Simulation summary

orthorhombic Ge3 Rh5 [Pbam] was studied in r2SCAN, where its mass density equals 10.71 g cm⁻³, its signed distance to the hull of all other phases (positive above) equals 25 meV atom⁻¹, its E_coh equals 5.31 eV atom⁻¹ and its DOS(EF) equals 0.61 per eV per atom. Measurements on it find a density of 11 g/cm³ (calculated from X-ray cell).
monoclinic Bi1 Sc1 Te3 [P21/m] was studied in r2SCAN+rVV10, where its mass density equals 6.39 g cm⁻³, its signed distance to the hull of all other phases (positive above) equals 27 meV atom⁻¹ and its E_coh equals 3.66 eV atom⁻¹.
Within r2SCAN+rVV10, tetragonal La2 O1 Sn1 [P4/nmm] is found to have a mass density of 6.51 g cm⁻³, a signed distance to the hull of all other phases (positive above) of -10 meV atom⁻¹, an E_coh of 5.81 eV atom⁻¹ and a DOS(EF) of 0.27 per eV per atom.
tetragonal Ga2 S4 Zn1 [P-42m] was studied in r2SCAN, where its mass density equals 3.81 g cm⁻³, its signed distance to the hull of all other phases (positive above) equals 9 meV atom⁻¹ and its E_coh equals 3.59 eV atom⁻¹. When Ga2 S4 Zn1 (defect chalcopyrite (uncertain)) is measured, the density is 3.8 g/cm³.
Within r2SCAN+rVV10, KBaNbS4 [Pnma] is found to have a mass density of 3.30 g cm⁻³, a signed distance to the hull of all other phases (positive above) of -30 meV atom⁻¹ and an E_coh of 4.86 eV atom⁻¹.
Within r2SCAN, Ca4Mg3 [R-3] is found to have a mass density of 1.69 g cm⁻³, a signed distance to the hull of all other phases (positive above) of 36 meV atom⁻¹, an E_coh of 1.98 eV atom⁻¹ and a DOS(EF) of 0.91 per eV per atom.
cubic Ca1 Sc2 Se4 [Fd-3m] was studied in r2SCAN+rVV10, where its mass density equals 3.90 g cm⁻³, its signed distance to the hull of all other phases (positive above) equals 105 meV atom⁻¹ and its E_coh equals 5.04 eV atom⁻¹.
orthorhombic Mo5 Ni1 Ta6 [Immm] was studied in r2SCAN, where its mass density equals 13.81 g cm⁻³, its signed distance to the hull of all other phases (positive above) equals 36 meV atom⁻¹, its E_coh equals 6.85 eV atom⁻¹ and its DOS(EF) equals 0.53 per eV per atom.
Within r2SCAN, Ti3P-type Ta3Si is found to have a mass density of 14.12 g cm⁻³, an E_coh of 7.62 eV atom⁻¹ and a DOS(EF) of 0.494 per eV per atom. In experiments on it, the density is 14.11 g/cm³ (PTi3 type).
orthorhombic Ga1 In1 S3 [Cmc21] was studied in r2SCAN+rVV10, where its mass density equals 4.18 g cm⁻³, its signed distance to the hull of all other phases (positive above) equals -9 meV atom⁻¹ and its E_coh equals 3.78 eV atom⁻¹.
Within r2SCAN+rVV10, rhombohedral Te8 Zr5 [R-3m] is found to have a mass density of 6.50 g cm⁻³, an E_coh of 4.88 eV atom⁻¹ and a DOS(EF) of 0.523 per eV per atom.
Within r2SCAN, orthorhombic Ce1 Fe6 Ga6 [Immm] is found to have a mass density of 7.84 g cm⁻³, a signed distance to the hull of all other phases (positive above) of 31 meV atom⁻¹, an E_coh of 4.01 eV atom⁻¹ and a DOS(EF) of 0.55 per eV per atom.
tetragonal Cd1 Pd2 Sm2 [P4/mbm] was studied in r2SCAN+rVV10, where its mass density equals 9.27 g cm⁻³, its signed distance to the hull of all other phases (positive above) equals -13 meV atom⁻¹ and its DOS(EF) equals 0.63 per eV per atom.
orthorhombic Be1 Na2 O4 Si1 [Pca21] was studied in r2SCAN, where its mass density equals 2.93 g cm⁻³, its signed distance to the hull of all other phases (positive above) equals 8 meV atom⁻¹ and its E_coh equals 5.42 eV atom⁻¹.
Rb4TlBi(IO3)10 [C2] was studied in r2SCAN, where its mass density equals 5.21 g cm⁻³, its signed distance to the hull of all other phases (positive above) equals 9 meV atom⁻¹ and its E_coh equals 2.98 eV atom⁻¹.
rhombohedral ordered Ba0.2Sr0.4Ca0.4F2 [R-3m] was studied in r2SCAN, where its mass density equals 4.09 g cm⁻³, its signed distance to the hull of all other phases (positive above) equals 31 meV atom⁻¹ and its E_coh equals 5.44 eV atom⁻¹.
monoclinic B8 Pd15 Ru1 [Cm] was studied in r2SCAN, where its mass density equals 9.76 g cm⁻³, its signed distance to the hull of all other phases (positive above) equals 26 meV atom⁻¹, its E_coh equals 5.14 eV atom⁻¹ and its DOS(EF) equals 0.27 per eV per atom.
Within r2SCAN, Ruddlesden-Popper SrLa2Al2O7 [I4/mmm] is found to have a mass density of 6.09 g cm⁻³, a signed distance to the hull of all other phases (positive above) of 8 meV atom⁻¹ and an E_coh of 6.57 eV atom⁻¹.
orthorhombic Mg1 P1 Ru1 [Pnma] was studied in r2SCAN, where its mass density equals 5.94 g cm⁻³, its signed distance to the hull of all other phases (positive above) equals -36 meV atom⁻¹, its E_coh equals 4.49 eV atom⁻¹ and its DOS(EF) equals 0.40 per eV per atom.
Sc3GeN [P4/mbm] was studied in r2SCAN, where its mass density equals 4.45 g cm⁻³, its signed distance to the hull of all other phases (positive above) equals 72 meV atom⁻¹, its E_coh equals 5.45 eV atom⁻¹ and its DOS(EF) equals 0.56 per eV per atom.
Cu2ZnSiSe4 [I-42m] was studied in r2SCAN, where its mass density equals 5.27 g cm⁻³, its signed distance to the hull of all other phases (positive above) equals 6 meV atom⁻¹ and its E_coh equals 3.49 eV atom⁻¹. Experimentally, Cu2ZnSiSe4 (Pmn21) has a density of 5.25 g/cm³.
Within r2SCAN, monoclinic C12 Rh5 Y8 [C2/m] is found to have a mass density of 6.22 g cm⁻³, a signed distance to the hull of all other phases (positive above) of -3 meV atom⁻¹, an E_coh of 6.57 eV atom⁻¹ and a DOS(EF) of 0.20 per eV per atom.
Within r2SCAN+rVV10, tetragonal As4 Cd1 Ge1 In2 [I-42m] is found to have a mass density of 5.59 g cm⁻³, a signed distance to the hull of all other phases (positive above) of 6 meV atom⁻¹ and an E_coh of 3.11 eV atom⁻¹.
Within r2SCAN+rVV10, tetragonal La2 Pb1 Te4 [I-42d] is found to have a mass density of 7.18 g cm⁻³, a signed distance to the hull of all other phases (positive above) of 32 meV atom⁻¹ and an E_coh of 4.51 eV atom⁻¹.